First-principles data

Ti on the Zr site in monoclinic zirconium dioxide (charge +2, spin 1, about C1 symmetry, nucleus: O with 3 Zr at 2.04 to 2.16 Å, 2.78 Å from the atom with the most spin) was studied in PBEsol on HSE06 geometries (remark: a lower, rearranged state exists), where its ¹⁷O hyperfine coupling (Axx + Ayy + Azz)/3 equals -2.02 MHz, its oxygen-17 anisotropic hyperfine constant b, defined by A∥ = a + 2b equals -4.12 MHz, its nuclear quadrupole coupling constant of ¹⁷O equals 0.95 MHz and its spin-up minus spin-down electron count in the atom's Voronoi cell equals 0.052 electrons.
Within scalar-relativistic LDA, an isolated He⁰–I⁰ atom pair (lowest electronic state found, relative to the separate atoms) (remark: not checked against measurements) is found to have an interatomic potential at 0.1 Å of 7088.3 eV, an interatomic potential at 0.125 Å of 4903.8 eV, an interatomic potential at 0.15 Å of 3587.7 eV, an interatomic potential at 0.2 Å of 2145.6 eV, an interatomic potential at 0.25 Å of 1380.9 eV and an interatomic potential at 0.3 Å of 923.1 eV.
The reaction Hf(MeCp)2Me(OMe) → C14H19HfO* + H* (by C-H scission; Hf(MeCp)2Me(OMe) = methoxo(methyl)bis(methylcyclopentadienyl)hafnium) at a full inhibitor layer of trimethoxy(propyl)silane (bound by Si(nPr)(OMe)3 → SiC6H15O3* + ½ H2; 1.9 per nm²) on clean Ru(0001) (1.57 nm² cell, gas at 10 Pa) was studied in transition-state theory on r2SCAN+rVV10 (remark: not checked against measurements; with estimated vibrations), where its Arrhenius activation energy referenced to the adsorbed state at 250 °C equals 1.91 eV, its log10 of the first-order pre-exponential factor for reaction of the adsorbed species in s⁻¹ at 250 °C equals 10.5, its log10(k/s⁻¹) from the adsorbed state at 250 °C equals -7.9 and its log10 γ (γ = reaction probability per collision) at 250 °C equals -20.0.
AlHMe2 adsorbed on hydroxylated monoclinic HfO2(-111), with 2.3 terminal OH and 2.3 bridging OH per nm² (coverage 0.76 per nm², intact) was studied in r2SCAN+rVV10 (remark: a bond of the surface opens), where its shortest C(adsorbate)-Hf(surface) bond length equals 2.60 angstrom, its shortest H(adsorbate)-Hf(surface) bond length equals 2.01 angstrom, its shortest Al(adsorbate)-O(surface) bond length equals 1.86 angstrom, its largest change in Al-H bond length on adsorption equals 0.191 angstrom, its largest change in Al-C bond length on adsorption equals 0.109 angstrom and its largest change in C-H bond length on adsorption equals 0.010 angstrom.
Within r2SCAN+rVV10//rev-vdW-DF2, the reaction AlH2(N(CH3)2)* → AlH(N(CH3)2)* + H* on Al-terminated RuAl(100) (remark: this method puts whole depositions too far uphill) is found to have a ΔE_rxn (species adsorbed separately) of 0.80 eV.
Within HSE06 on r2SCAN geometries, an In atom (bonded to 6 O and 1 H; to 6 O without the defect; 2.40 Å from the defect) at an O vacancy holding two H (charge 0; as two H on metals; the missing O was bonded to 2 In and 1 Zn; nearest metals In at 2.0 Å, Zn at 2.3 Å, In at 2.4 Å, Ga at 2.8 Å and Ga at 3.4 Å) in amorphous indium gallium zinc oxide with an atomic ratio of In:Ga:Zn = 3:2:1 (remark: such values missed their lab check, which had only other elements; a learned potential made the glass) is found to have a C_Q (e²qQ/h) of ¹¹⁵In of 146 MHz.
Within harmonic transition-state theory on rev-vdW-DF2, the reaction SiBr2* → SiBr* + Br* on Si-terminated hexagonal MoSi2(10-11) (remark: this method missed its lab check on barriers; the surface itself rearranges) is found to have a log10 kb (s⁻¹ per site, unit coverages) at 300 °C of 6.3.
Si dangling bond back-bonded to two Si and one O near the interface of the HfO2/SiO2/Si(001) stack (0.6 Å into the Si from interface 1, the upper (001) face of Si against SiO2, total charge 0, reaction: Si• + HCl → Si-Cl + H) was studied in DFT (r2SCAN) (remark: one path at one site in one model; the released atom ends up bonded, not free; not checked against measurements), where its initial-state energy, EIS, with the lone neutral dangling bond and HCl in the gas phase as the energy zero equals 0.54 eV, its transition-state energy relative to the isolated neutral dangling bond and gas-phase HCl equals 1.00 eV and its E(separated products) − E(separated reactants) equals 0.61 eV.
Within LC-ωPBE-D3(BJ)/SMD//B3LYP-D4, Si–O bond cleavage in Si(OH)3-OPO(OH)2 (a cluster model of phosphosilicate glass) by HF2⁻ in aqueous solution (3 further explicit waters, etchant at 1 mol/L, associative path) (remark: this method missed its lab check) is found to have a Gibbs free energy of the reactant complex relative to the separated reactants at 25 °C of -24.8 kJ/mol, a relative Gibbs free energy of TS1 (Si-F bond forming and 2 H transfers, 25 °C, separated reactants set to zero) of 6.0 kJ/mol, a G(adduct intermediate) − G(separated reactants) at 25 °C of -31.1 kJ/mol, a Gibbs free energy change ΔG on going from the separated reactants to the second TS (Si–O scission) at 25 °C of -6.2 kJ/mol and a free energy of the product complex with respect to the isolated reactants at 25 °C of -27.8 kJ/mol.
gaseous Sn(SiH3)2 (name: bis(silyl)tin) was studied in ωB97M-V//ωB97X-D3(BJ) (remark: not checked against measurements), where its vertical IE equals 8.23 eV, its adiabatic ionization potential with rearrangement of the cation equals 7.38 eV, its vertical EA equals 1.71 eV, its electron affinity (adiabatic) equals 1.89 eV and its vertical electron detachment energy of the anion equals 2.00 eV.
Within r2SCAN+rVV10//rev-vdW-DF2, Ir(C2H4)2Cp adsorbed on Ir(211) (remark: the same calculation in rev-vdW-DF2 missed its lab check on binding energies; some starts fell apart, so it may be short-lived) is found to have a ΔG_ads (harmonic approximation, 200 °C, 10 Pa) of -2.78 eV, a ΔG_ads (harmonic approximation, 300 °C, 10 Pa) of -2.45 eV and a ΔG_ads (harmonic approximation, 400 °C, 10 Pa) of -2.12 eV.
H in an interstitial position in divanadium nitride (V2N) in P-31m, #162 (another low site, H next to 6 V and 2 N, 1.96 Å from the nearest ideal V site) was studied in r2SCAN+rVV10 on rescaled r2SCAN geometries (remark: not checked against measurements), where its ZPE-uncorrected site energy measured from the r2SCAN-preferred hydrogen site (coordination of 6 V and 2 N) equals 0.06 eV.
Within hybrid DFT (HSE06), Au on Ga's site in wurtzite GaN in P63mc (net spin 1 μB at charge -1 and 0 μB at charge -2) (remark: such energies were too low in their lab check) is found to have a vertical emission energy for radiative electron capture at charge state -1 of 0.49 eV, a vertical photoionization energy for electron emission from charge state -2 of 1.49 eV, a vertical emission energy for recombination of a valence band hole with the defect in charge state -2 of 1.73 eV and a vertical valence-band-to-defect transition energy, initial charge -1 of 2.72 eV.
Within ωB97M-V//ωB97X-D3(BJ), gaseous NHCl⁺ (triplet, cation of: chlorohydridonitrogen) (remark: the singlet is spin-contaminated, so the true gap may differ much; a ground state's spin is unsure) is found to have a relative electronic energy of the singlet (triplet = 0) of 0.01 eV.
Within DD-PBE0 on HSE06 geometries, interstitial Fe in zinc-blende SiGe in F-43m (an ordered alloy, charge 0, spin 1, about Td symmetry, nucleus: Si with 4 Ge at 2.40 Å, 8.2 Å from the atom with the most spin, mean of 24 alike) (remark: the isotropic part lacks core polarization) is found to have a ²⁹Si isotropic hyperfine coupling constant of 0.88 MHz and an anisotropic ²⁹Si hyperfine constant b (A∥ = a + 2b) of -0.07 MHz.
Within r2SCAN on r2SCAN+rVV10 geometries, Zr_Nb at the 180° (11-20) DW in R3c-LiNbO3 (the Y wall, charge -1, defect at (0, 0, 0) of the non-polar parent's rhombohedral cell, one defect per 82 Å² of wall) (remark: not checked against measurements; uncorrected for its images' field, which can attract the wall) is found to have a defect–domain-wall binding energy (positive = attractive) of 0.077 eV and a magnitude of ΔE between the domains on either side of the wall of 0.001 eV.